Simulation summary

compound; space group; system; theory; remark; specific surface energy [J/m^2]
(001) W₃Ge₂Si₄ surface; C2/m, No. 12; 4.5 Å thick film; DFT-PBEsol; -; 2.3
(11-20) HfNbN₂ surface; P-6m2, No. 187; 6.1 Å thick film; DFT-PBE; -; 2.3
(010) CoNiF₄ surface; Cmmm, No. 65; 13.3 Å thick film; DFT-PBE; -; 0.5
AuAgSn2; P-3m1; (10-10) surface, 7.4 Å film; DFT-PBE; doubtful: it includes the strain energy of another functional's geometry; 0.7
(100) Ga₄AlP₅ surface; I-4, No. 82; 13.1 Å thick film; PET-OMAD-S (machine-learned potential); -; 1.3
(010) InAl₃As₄ surface; Cm, No. 8; 10.2 Å thick film; DFT-PBEsol; -; 0.6
(0001) corundum-type lutetium sulfide surface; -; 9.0 Å thick film; DFT-PBEsol; -; 0.2
ilmenite-type ZnGeO3; R-3; (11-20) surface, 10.1 Å film; DFT (LDA); doubtful: it includes the strain energy of another functional's geometry; 1.6
(010) TiMoSi₂ surface; P-6m2, No. 187; 5.8 Å thick film; DFT-PBEsol; -; 2.2
(010) Ge₂SeTe surface; Cm, No. 8; 6.1 Å thick film; CHGNet 0.3.0 (machine-learned potential); -; 0.2
(110) MoGeSi surface; I4mm, No. 107; 6.9 Å thick film; WC; doubtful: it includes the strain energy of another functional's geometry; 2.1
(110) TaVRu₂ surface; P4/mmm, No. 123; 6.2 Å thick film; DFT-PBE; doubtful: it includes the strain energy of another functional's geometry; 2.6
(110) Mo₂CoNi surface; Pmmm, No. 47; 8.6 Å thick film; DFT-PBE; -; 2.5
(110) BaSrBiCl surface; P4/mmm, No. 123; 9.9 Å thick film; DFT-PBEsol; -; 0.3
(11-20) Ga₂AsSb surface; R3m, No. 160; 8.3 Å thick film; DFT-PBE; doubtful: it includes the strain energy of another functional's geometry; 0.4
(10-11) AlCu surface; R-3m, No. 166; 9.6 Å thick film; DFT-r2SCAN; doubtful: it includes the strain energy of another functional's geometry; 1.0